Simulation summary

RhCeAs (space group P6$_{3}$mc) | r²SCAN | calculated density 8.78 g/cm³ | atomisation energy per atom 5.35 eV per atom